Simulation summary

With LDA, we obtain for Ru (ruthenium) (Im-3m) a near-Fermi-level density of states (DOS, window half-width ≈ 0.2 eV) of 1.866 states/eV per atom and a mean Fermi speed of 3.896 10⁵ m/s. Experiment gives unstrained AlRu (B2, Pm-3m) a Young's modulus of 267 GPa. With PW91, we obtain for AlRu (Pm-3m) (in the unit cell of HfRu) a near-Fermi-level density of states (DOS, window half-width ≈ 0.2 eV) of 1.117 states/eV per atom, a mean Fermi speed of 4.172 10⁵ m/s, a G<sub>VRH</sub> of 44.66 GPa, a Young's modulus (Voigt–Reuss–Hill average) of 106.5 GPa, an elastic modulus C<sub>11</sub> of 113.0 GPa and an elastic modulus C<sub>12</sub> of 30.10 GPa. Calculations on Ge<sub>7</sub>Si<sub>5</sub> (P3m1) ((10-10)-plane biaxial strain: +3%) with r²SCAN yield a strain-induced change in total energy of 21.94 meV atom⁻¹ and a mean biaxial stress (tension positive) of 5.248 GPa. With optB88-vdW, we obtain for bcc indium a near-Fermi-level density of states (DOS, window half-width ≈ 0.2 eV) of 0.507 states/eV per atom, a mean Fermi speed of 13.34 10⁵ m/s, an elastic modulus C<sub>11</sub> of 32.43 GPa, an elastic modulus C<sub>12</sub> of 32.32 GPa and an elastic modulus C<sub>44</sub> of 7.92 GPa. With PBE, we obtain for HfZrO4 (P-4m2) (-1% uniaxial strain along [001]) (remark: without LO-TO splitting) a highest Γ-point phonon frequency of 641 cm⁻¹. Calculations on AsBe<sub>2</sub>K<sub>2</sub>P (P-6m2) with SCAN yield a mean atomic volume of 22 A^3/atom. With PBEsol, we obtain for InLiO<sub>6</sub>Sn<sub>2</sub> (R3) (remark: doubtful) a hole conductivity effective mass (directional harmonic mean) of 2.843 m₀. Calculations on Ga<sub>4</sub>PSb<sub>3</sub> (P-43m) (in the unit cell of In<sub>4</sub>Sb<sub>3</sub>P) with r²SCAN yield a nearest-neighbor distance averaged over all atoms of 2.699 angstrom and a mean distance between the gallium site and the 4 closest atoms of 2.770 angstrom. Calculations on GaPbV<sub>6</sub> (Pm-3) with PET-OMat-S (machine-learned potential) yield a polycrystalline P-wave velocity of 4.490 km s⁻¹, a transverse elastic wave velocity in the polycrystal of 1.507 km s⁻¹ and a Debye temperature Θ<sub>D</sub> from the average sound velocity of 207.6 K. With SevenNet-l3i5 (machine-learned potential), we obtain for InN<sub>8</sub>Sc<sub>6</sub>Y (Pm) a mean atomic volume of 12 A^3/atom. With r²SCAN, we obtain for CdGaInSe<sub>4</sub> (I-4) an a-axis lattice constant of 5.803 angstrom, a lattice constant c of 11.41 angstrom, a calculated density of 5.296 g/cm^3, a nearest-neighbor distance averaged over all atoms of 2.486 angstrom, a smallest first-neighbour distance of selenium of 2.424 angstrom and a distance from selenium to the furthest atom in its first coordination sphere of 2.668 angstrom. With PBEsol, we obtain for Ba2ZrS4 (I4/mmm) (+0.5% biaxial strain in the (001) plane) a strain-induced change in total energy of 0.524 meV atom⁻¹ and a mean biaxial stress (tension positive) of 0.658 GPa. With PBEsol, we obtain for C<sub>3</sub>GeSi<sub>3</sub>Sn (C2) ((001)-plane biaxial strain: +4.5%) a distance from tin to the furthest atom in its first coordination sphere of 2.535 angstrom and a lattice strain perpendicular to the (001) planes of -2.744 %. With r²SCAN, we obtain for a sheet of C (+3% uniaxial strain along a shortest lattice vector) (remark: without LO-TO splitting) a highest Γ-point phonon frequency of 1548 cm⁻¹. With PBEsol, we obtain for AlN<sub>6</sub>Sc<sub>5</sub> (P-6m2) (remark: without LO-TO splitting) a highest Γ-point phonon frequency of 769 cm⁻¹. With PBE, we obtain for w-aluminum nitride ((10-10) plane strained biaxially by +1%, remaining dimensions unchanged) a nearest-neighbor distance averaged over all atoms of 1.911 angstrom, a smallest first-neighbour distance of aluminum of 1.911 angstrom and a distance from aluminum to the furthest atom in its first coordination sphere of 1.928 angstrom.